Compound & Case & Functional & Remark & C_Q(⁷¹Ga) [MHz] & Asymmetry parameter of the nuclear quadrupole interaction \\
\hline
amorphous InGaZnO4 of low density (5.24 g/cm³) & Ga atom (neighbours O at 1.78, 1.84, 1.87 and 1.90 Å; nearest metal In at 2.98 Å; 2.31 Å from the defect) at interstitial H (charge +1; as a hydroxyl; nearest metals Ga at 2.3 Å, Zn at 2.6 Å, Zn at 2.8 Å, Ga at 3.3 Å and In at 3.5 Å) & LAK on r²SCAN geometries & such values missed their lab check; a learned potential made the glass & 19.4 & 0.52 \\